Within r2SCAN, AgSc<sub>2</sub> (space group Pnma) is found to have a magnetization M of 0.0 μB per atom. O<sub>2</sub>RaSr (space group R-3m) was studied in r2SCAN, where its magnetization M equals 0.0 μB per atom. Within PBEsol, ThTe2 (space group P-3m1) is found to have a magnetization M of 0.0 μB per atom. Within r²SCAN+rVV10, KCoS2 (space group P63/mmc) is found to have a magnetization M of 0.0 μB per atom. Within r2SCAN, vanadium diarsenide (space group C2/m) is found to have a magnetization M of 0.0 μB per atom. B<sub>2</sub>CPt<sub>2</sub>Sc (space group I4/mmm) was studied in r2SCAN, where its magnetization M equals 0.0 μB per atom. Within r2SCAN, YSb2O4Cl (space group P4/mmm) is found to have a magnetization M of 0.0 μB per atom. Within r²SCAN+rVV10, alpha-AlF3 (space group R-3c) is found to have a magnetization M of 0.0 μB per atom.